Calculated properties

PET-OMAD-S (machine-learned potential) predicts that Al2Ru4ScLu5 (space group I4/mmm) has a G_VRH of 52.23 GPa, a Young's modulus (Voigt–Reuss–Hill average) of 133.9 GPa, a largest normal-mode wavenumber at the simulation cell's Brillouin-zone center of 245.8 1/cm, an E_mix (ref. Sc3Ru2Al and Lu3Ru2Al, both P4/mmm) of 12.61 meV per atom, a ν_VRH of 0.282 and a polycrystalline longitudinal sound velocity of 4.104 km s⁻¹.
PET-OMat-S (machine-learned potential) predicts that Ta3NbCo2Si4 (space group C2) has a G_VRH of 129.0 GPa, a Young's modulus (Voigt–Reuss–Hill average) of 322.5 GPa, a largest normal-mode wavenumber at the simulation cell's Brillouin-zone center of 485.8 1/cm, an E_mix (ref. Nb2CoSi2 and Ta2CoSi2, both Immm) of -1.231 meV per atom, a ν_VRH of 0.250 and a polycrystalline longitudinal sound velocity of 6.170 km s⁻¹.